DFT results

Q: What does one-shot HSE06 on r2SCAN+rVV10 orbitals and geometries give for a free-standing (112) film of 4 cation layers cut from tetragonal (P42/nmc) Hf0.5Zr0.5O2 (indexed on a 3.6 × 3.6 × 5.2 Å cell, Hf and Zr in alternate planes, bare) (remark: not checked against measurements)?
A: The energy of the uncleaved crystal above the bulk monoclinic phase (space group P21/c) is 125.9 meV per cation.

Task: estimate the one-shot HSE06 on r2SCAN+rVV10 orbitals and geometries result for a vacuum-separated HfO$_{2}$ (111) slab containing 2 cation planes and constructed from the non-centrosymmetric orthorhombic structure (space group Pca2_1) (bulk polarization along c, pristine surfaces) (remark: not checked against measurements).
Answer: energy of the uncleaved crystal above the bulk monoclinic phase (space group P21/c) 71.9 meV per cation